Computed values

Task: estimate the PBEsol + Boltzmann transport result for orthorhombic Ta$_3$B$_4$ in Immm, no. 71 (remark: the same calculation in r2SCAN missed its lab check).
Answer: phonon-limited resistivity at 373 K (along a) 9.92 μΩ cm, phonon-limited resistivity at 373 K (along b) 12.9 μΩ cm, phonon-limited resistivity at 373 K (along c) 14.3 μΩ cm and phonon-limited resistivity at 373 K (averaged over directions) 12.1 μΩ cm